First-principles data

compound, space group, case, theory, result
CoNiPtW, Pmmm, "biaxial ε∥ = -0.8%, (001) plane", PBE, N(E) within ~0.2 eV of EF 1.291 states/eV per atom; average vF 2.281 10⁵ m/s
C3Ge2Si3Sn2, R3m, "biaxial ε∥ = +0.8%, (0001) plane", PBE, cell length a 3.656 Å; unit cell dimension c 45.09 Å; ρ_calc 4.800 g/cc; mean NN distance 2.112 Å; smallest first-neighbour distance of germanium 2.326 Å; first-shell Ge bond distance (max.) 2.397 Å
Al2N5Sc2Y, I4mm, -, PET-MAD-S 1.6 (machine-learned potential), lowest optical phonon frequency at Γ (imaginary shown as negative) -183.6 cm^-1
WCrO6, P4/mmm, -, PBE, mean atomic volume 13.1 Å^3/atom